compound & space group & method & remark & formation energy [eV/atom] \\
\hline
Cs$_2$ZnSi & #63 & PET-OMat-S (machine-learned potential) & - & -0.01 \\
BaPdGa6 & P4/mmm & TM & doubtful: it includes the strain energy of another functional's geometry & -0.49 \\
Cu2Al2SeTe3 & C2 & HSE & doubtful: it includes the strain energy of another functional's geometry & -0.58 \\
In6N4PAs & P3m1 & r²SCAN & - & -0.03 \\
SnGeSe$_3$ & #162 & r²SCAN+rVV10 & - & -0.34 \\
ordered ZrSe$_{1.2}$Te$_{0.8}$ & #164 & HSE & doubtful: it includes the strain energy of another functional's geometry & -1.35 \\
NbMoAuAl5 & Pmm2 & PET-MAD-S 1.6 (machine-learned potential) & - & -0.40 \\
ordered AlP$_{0.4}$As$_{0.6}$ & #119 & r²SCAN & - & -0.67 \\